{"formula": "bare AlN(10-10)", "case": "C atom (bonded to H and 2 C, and to Al of the surface) of intact adsorbed MgCp2, coverage 1.08 per nm²", "xc": "HSE06 ΔSCF on r2SCAN+rVV10 geometries", "remark": "not checked against measurements; partly dissociated, with a bond stretched by over 18%", "C 1s binding energy shift relative to C bonded to H, 2 C and Mg in gas-phase MgCp2 [eV]": -0.34}
{"formula": "bare (0001) β-Si₃N₄", "case": "C atom (in C3H8N; bonded to 2 H, N and C) of the adsorbed product of the step Hf(NEtMe)4 → Hf(NEtMe)3* + NEtMe*, coverage 0.67 per nm²", "xc": "r2SCAN ΔSCF on r2SCAN+rVV10 geometries", "remark": "not checked against measurements; the surface is metastable, as it has a lower form; the product may have lower forms", "E_B(C 1s) − E_B(C 1s of C bonded to 2 H, N and C in gas-phase Hf(NEtMe)4) [eV]": 0.02, "initial-state part of the C 1s shift (relative to C bonded to 2 H, N and C in gaseous Hf(NEtMe)4) [eV]": 1.11, "final-state (screening) part of the C 1s shift (relative to C bonded to 2 H, N and C in gaseous Hf(NEtMe)4) [eV]": -1.09}
{"formula": "Ru(0001) with one hcp-bound O atom per four top-layer Ru atoms (2×2 periodicity)", "case": "C atom (bonded to 3 H and Si; C-Si 1.86 Å; one of 2 alike) of intact adsorbed SiMe3(NEt2), coverage 0.99 per nm²", "xc": "PBEsol ΔSCF on r2SCAN+rVV10 geometries", "remark": "not checked against measurements; the hole is probably overscreened in this small cell", "core-level C 1s binding-energy shift (relative to C bonded to 3 H and Si in gaseous SiMe3(NEt2), after adding the adsorbate-free surface's work function) [eV]": -0.07}
{"formula": "pristine GaN(101̄0)", "case": "C atom (in CH3; bonded to 3 H, and to Ga of the surface) of reacted SiMe3(NMe2) (split into C4H12NSi (on Ga and N) and CH3 (on Ga)), coverage 1.01 per nm²", "xc": "r2SCAN ΔSCF on r2SCAN+rVV10 geometries", "remark": "not checked against measurements; other products may be lower", "C 1s BE shift referenced to C attached to 3 H and one Si in TMSDMA vapor [eV]": -1.02, "initial-state term of the carbon 1s core-level shift (CLS), taking carbon bonded to 3 H and Si in an isolated (CH₃)₃SiN(CH₃)₂ molecule as zero [eV]": 0.75, "ΔBE_FS(C 1s) (final-state term, vs C bonded to 3 H and Si in gas-phase Me3SiNMe2) [eV]": -1.77}
{"formula": "OH-terminated α-cristobalite SiO₂(101) bearing 4.9 single Si–OH groups per square nanometer", "case": "C atom (in a molecule with no bond to the surface; bonded to 3 H and N; one of 6 alike) of intact adsorbed SiH(NMe2)3, coverage 0.61 per nm²", "xc": "PBEsol ΔSCF on r2SCAN+rVV10 geometries", "remark": "not checked against measurements", "E_B(C 1s) − E_B(C 1s, C bonded to 3 H and N in gas-phase SiH(NMe2)3) [eV]": -0.30}
{"formula": "Rh(111) (clean surface)", "case": "C atom (in C2H6ClSi; bonded to 3 H and Si; one of 2 alike) of reacted SiMe2Cl2 (split into C2H6ClSi (on Rh) and Cl (on Rh)), coverage 1.01 per nm²", "xc": "r2SCAN ΔSCF on r2SCAN+rVV10 geometries", "remark": "not checked against measurements; other products may be lower", "core-level C 1s binding-energy shift (relative to C bonded to 3 H and Si in gaseous SiMe2Cl2, after adding the adsorbate-free surface's work function) [eV]": -1.84, "initial-state part of the C 1s shift (relative to C bonded to 3 H and Si in gaseous SiMe2Cl2, after adding the adsorbate-free surface's work function) [eV]": 0.20, "final-state (screening) part of the C 1s shift (relative to C bonded to 3 H and Si in gaseous SiMe2Cl2, after adding the adsorbate-free surface's work function) [eV]": -2.04}
{"formula": "hydroxylated monoclinic HfO2(-111), with 2.3 terminal OH and 2.3 bridging OH per nm²", "case": "C atom (in C11H13Hf; bonded to 3 H and Hf) of the adsorbed product of the step O-H* + HfCp2Me2 → O-Hf(C5H5)2Me* + CH4, coverage 0.76 per nm²", "xc": "r2SCAN ΔSCF on r2SCAN+rVV10 geometries", "remark": "not checked against measurements; the product may have lower forms", "core-level C 1s binding-energy shift (relative to C bonded to 3 H and Hf in gaseous HfCp2Me2) [eV]": -0.30, "initial-state part of the C 1s shift (relative to C bonded to 3 H and Hf in gaseous HfCp2Me2) [eV]": 0.93, "final-state (screening) part of the C 1s shift (relative to C bonded to 3 H and Hf in gaseous HfCp2Me2) [eV]": -1.23}
{"formula": "Ir(111) (clean surface)", "case": "C atom (bonded to H, O and 2 C) of intact adsorbed iPrOH, coverage 0.98 per nm²", "xc": "PBEsol ΔSCF on r2SCAN+rVV10 geometries", "remark": "not checked against measurements", "core-level C 1s binding-energy shift (relative to C bonded to H, O and 2 C in gaseous iPrOH, after adding the adsorbate-free surface's work function) [eV]": -0.74}
{"formula": "bare Si(100), with buckled dimers (p(2×2))", "case": "C atom (bonded to H and 2 C) of intact adsorbed acetylacetone (enol), coverage 0.85 per nm²", "xc": "r2SCAN ΔSCF on r2SCAN+rVV10 geometries", "remark": "not checked against measurements; at best metastable, as a reacted form is lower", "BE(C 1s) − BE(C 1s of C bonded to H and 2 C in Hacac gas) [eV]": -1.14, "initial-state part of the C 1s shift (relative to C bonded to H and 2 C in gaseous Hacac) [eV]": 0.73, "final-state (screening) part of the C 1s shift (relative to C bonded to H and 2 C in gaseous Hacac) [eV]": -1.87}
{"formula": "bare monoclinic ZrO2(-111)", "case": "C atom (bonded to 3 H and N, and to Zr of the surface) of intact adsorbed HfCp(NMe2)3, coverage 0.75 per nm²", "xc": "r2SCAN ΔSCF on r2SCAN+rVV10 geometries", "remark": "not checked against measurements", "C 1s binding energy shift vs. C bound to 3 H and N in HfCp(NMe2)3 vapor [eV]": 0.11, "C 1s BE shift (initial-state only, vs. C bound to 3 H and N in CpHf(NMe2)3 gas) [eV]": 1.48, "electronic relaxation component of the C 1s core-electron binding energy (CEBE) shift from C coordinated by 3 H and one N in gas-phase (C5H5)Hf[N(CH3)2]3 [eV]": -1.37}
{"formula": "pristine TiN(100)", "case": "C atom (bonded to 3 H and C) of intact adsorbed acetic acid, coverage 0.86 per nm²", "xc": "RPBE ΔSCF on r2SCAN+rVV10 geometries", "remark": "not checked against measurements; the hole is probably overscreened in this small cell; a charge-transfer final state, so the main line may lie higher", "C 1s CLS (reference: C bonded to 3 H and C in AcOH gas, adsorbate-free surface WF added) [eV]": -2.16}
{"formula": "am-Al₂O₃ with a surface OH concentration of 7.2 per nm²", "case": "C atom (bonded to 3 H and N) of intact adsorbed HNEtMe, coverage 0.90 per nm²", "xc": "PBEsol ΔSCF on r2SCAN+rVV10 geometries", "remark": "not checked against measurements; one small patch, and a learned potential made the glass; the surface is metastable, as it has a lower form", "core-level C 1s binding-energy shift (relative to C bonded to 3 H and N in gaseous HNEtMe) [eV]": -0.05}
{"formula": "bare RuAl(110)", "case": "C atom (bonded to 2 H, C and S) of intact adsorbed BuSH, coverage 1.00 per nm²", "xc": "r2SCAN ΔSCF on r2SCAN+rVV10 geometries", "remark": "not checked against measurements; at best metastable, as a reacted form is lower", "core-level C 1s binding-energy shift (relative to C bonded to 2 H, C and S in gaseous BuSH, after adding the adsorbate-free surface's work function) [eV]": -1.55, "initial-state part of the C 1s shift (relative to C bonded to 2 H, C and S in gaseous BuSH, after adding the adsorbate-free surface's work function) [eV]": 1.19, "final-state (screening) part of the C 1s shift (relative to C bonded to 2 H, C and S in gaseous BuSH, after adding the adsorbate-free surface's work function) [eV]": -2.74}
{"formula": "W(110) (clean surface)", "case": "C atom (in C2H5; bonded to 3 H and C, and to W of the surface) of reacted GaEt3 (split into C4H10Ga (on W) and C2H5 (on W)), coverage 0.88 per nm²", "xc": "PBEsol ΔSCF on r2SCAN+rVV10 geometries", "remark": "not checked against measurements; other products may be lower", "C 1s core-level shift vs. C bonded to 3 H and C in gaseous TEGa (adsorbate-free surface work function added) [eV]": -0.14}
{"formula": "am-InGaZnO₄ with a surface OH concentration of 6.9 per nm²", "case": "C atom (bonded to 3 H and N; one of 10 alike) of intact adsorbed Ta(NMe2)5, coverage 0.86 per nm²", "xc": "r2SCAN ΔSCF on r2SCAN+rVV10 geometries", "remark": "not checked against measurements; one small patch, and a learned potential made the glass; the surface is metastable, as it has a lower form; at best metastable, as a reacted form is lower", "core-level C 1s binding-energy shift (relative to C bonded to 3 H and N in gaseous Ta(NMe2)5) [eV]": -1.01, "initial-state part of the C 1s shift (relative to C bonded to 3 H and N in gaseous Ta(NMe2)5) [eV]": 0.18, "final-state (screening) part of the C 1s shift (relative to C bonded to 3 H and N in gaseous Ta(NMe2)5) [eV]": -1.19}
{"formula": "Mo(110) (clean surface)", "case": "C atom (in C4H10AlO; bonded to 3 H and Al) of reacted AlMe2(OiPr) (split into C4H10AlO (on Mo) and CH3 (on Mo)), coverage 0.89 per nm²", "xc": "PBEsol ΔSCF on r2SCAN+rVV10 geometries", "remark": "not checked against measurements; other products may be lower; the hole is probably overscreened in this small cell; a charge-transfer final state, so the main line may lie higher", "binding-energy shift of the C 1s photoelectron peak, vacuum-referenced by adding the adsorbate-free surface's work function, relative to C attached to 3 H and one Al in gas-phase Me2AlOiPr [eV]": -1.13}